Calculations on Ag4 Au8 La1 Y1 (P4/mmm) with r2SCAN-L (remark: doubtful: it includes the strain energy of another functional's geometry) yield a mixing enthalpy with respect to I4/mmm LaAu4Ag2 and I4/mmm YAu4Ag2 of 1.071 meV per atom.